Calculated properties

With PBEsol, we obtain for monoclinic Y5LaN6 (C2/m) (remark: without LO-TO splitting) a highest phonon wavenumber at q = 0 (without LO–TO splitting) of 547 cm^-1.
Calculations on trigonal Ca2MgSe3 (P-3m1) with PET-OMAD-S (machine-learned potential) (remark: without LO-TO splitting) yield a highest phonon wavenumber at q = 0 (without LO–TO splitting) of 285 cm^-1.
With PBEsol, we obtain for TaWGe2Si2 (Cmmm) (remark: without LO-TO splitting) a highest phonon wavenumber at q = 0 (without LO–TO splitting) of 372 cm^-1.
With r2SCAN, we obtain for cesium silver bismuth chloride double perovskite (Fm-3m) (-0.8% equibiaxial strain in (001)) an ε_s of 11.